Q: What does phonons alone in r2SCAN, at 300 K give for AuIn in P6_3/mmc?
A: The mean free path of electrons at 300 K in r2SCAN is 9.2 nm.

Q: What does r2SCAN+rVV10 give for Ge(NH2)2 in Pbcn?
A: The net magnetic moment is 0.00 μB/atom.

Task: estimate the r2SCAN meta-GGA result for Lu5Si3 in P6_3/mcm.
Answer: density 8.95 g/cm³, energy above competing phases -70 meV/atom, cohesive energy 5.22 eV/atom and states at Fermi level 0.46 per eV per atom
When it is measured, the density is 8.884 g/cm³ (X-ray).

Task: estimate the r2SCAN meta-GGA result for ZnHfSe3 in Cmc21.
Answer: mean electron effective mass 0.71 m_e

Task: estimate the PBEsol, harmonic result for TbZnSbO in P4/nmm.
Answer: highest phonon by PBEsol 530 cm⁻¹, most imaginary phonon (negative, or 0 if there is none) by PBEsol 0 cm⁻¹ and lowest optical phonon at Γ (negative if imaginary) by PBEsol 53 cm⁻¹

Q: What does HSE06 hybrid DFT give for NaCl-type CaTe?
A: The calculated least direct gap is 3.53 eV, the density is 4.29 g/cm³ and the energy above competing phases is -953 meV/atom.
Measurements on it find a density of 4.33 g/cm³ (B1).

Q: What does HSE06 hybrid DFT give for K3Na3(NO2)Br5 in P1?
A: The calculated least direct gap is 4.68 eV.

Q: What does r2SCAN meta-GGA give for LiMnSb in P4/nmm?
A: The largest atomic moment is 4.03 μB, the magnetisation is 0.00 T and the lead of parallel spins over the best other order is -321 meV per magnetic atom.

Task: estimate the DD-RSH-CAM with spin-orbit coupling result for zinc-blende CdSe.
Answer: calculated band gap 1.88 eV
When CdSe (F-43m) is measured, the band gap is 1.7 eV (sphalerite, 300 K, direct).

Q: What does r2SCAN meta-GGA give for Suzuki phase Li6MgBr8?
A: The density is 3.54 g/cm³, the energy above competing phases is 4 meV/atom and the cohesive energy is 3.19 eV/atom.

Q: What does DFT (PBEsol) give for fluorite-type PtGa2 in Fm-3m?
A: The logarithmic mean energy of the phonons that couple is 8.6 meV, the London penetration depth without defects is 31 nm, the coherence length without defects is 480 nm, the spread of the superconducting gap over the Fermi surface is 19 % and the product of λ and the phonons' mean square energy is 110 meV².

Q: What does phonons alone in r2SCAN, at 300 K give for Sc2RhIr in Fm-3m?
A: The mean free path of electrons at 300 K in r2SCAN is 53.3 nm.

Q: What does an independent-particle absorption spectrum (r2SCAN, shifted to HSE06's gap) give for LiNbO2 in P6_3/mmc?
A: The photon energy at which absorption reaches 1 per μm is 2.39 eV, the electronic permittivity by independent particles is 7.79, the long-wave birefringence by independent particles is 0.956, the long-wave refractive index by independent particles is 2.79 and the calculated height of the onset of absorption above the band gap is 0.00 eV.

Q: What does DFT (PBEsol) give for TlGe2SbSe6 in P1?
A: The electronic permittivity is 11.16, the lowest optical vibration at Γ is 20 cm⁻¹, the highest vibration at Γ, with the longitudinal shift is 292 cm⁻¹ and the frequency of Tl in step with its own copies is 35 cm⁻¹.

Task: estimate the r2SCAN with spin-orbit coupling result for WNi3Si4 in R3.
Answer: mean spin splitting at the Fermi level in r2SCAN 65 meV

Task: estimate the r2SCAN+rVV10 result for K2BrClF2 in I4mm.
Answer: net magnetic moment 0.00 μB/atom